Simulation summary

HSE06+D3(BJ) predicts that barium bismuth oxide (BaBi$_{2}$O$_{4}$) (C2/m) (remark: without LO-TO splitting) has a top optical phonon of 685 cm⁻¹.